Computed values

## Al4P2AsSb in I-4
PBEsol+D3 results
directionally averaged hole effective mass (harmonic mean): 0.276 m0

## Be2Cd3S3Se2 in R3m
r²SCAN+D4 results
directionally averaged hole effective mass (harmonic mean): 0.437 m0

## CaSn2Br6 in R-3m
DFT (LDA) results
remark: doubtful
directionally averaged hole effective mass (harmonic mean): 0.787 m0

## BaPbF4 in P4/mmm
DFT (LDA) results
directionally averaged hole effective mass (harmonic mean): 2.705 m0